Computed values

compound, symmetry, system, method, cell volume per atom [Å^3/atom]
CuGe₂Mn₅, "Amm2, No. 38", under uniaxial strain of -1% in the [010] direction, PBEsol, 11.6